DFT results

r2SCAN with HSE06 band edges run on ZnCu2SiSe2S2 in C2, Al_Zn defect, at the allowed chemical potentials that minimize its formation energy (remark: further charges may be stable) finished: formation energy with Fermi level in mid gap = 0.94 eV
r²SCAN run on anti-NiAs-type RhB, (0001) surface, outermost layer half a layer of Rh, subsurface B finished: work function = 4.4 eV